Simulation summary

Formula, Space group, Theory, Result
cubic As12 Ca1 Co4, "Im-3, no. 204", r2SCAN, compression modulus 116 GPa
cubic Ge12 Pd4 Sr1, "Im-3, no. 204", r2SCAN, Bader volume averaged over Sr sites 18.8 Å³; Bader volume averaged over Pd sites 19.6 Å³; Bader volume averaged over Ge sites 19.2 Å³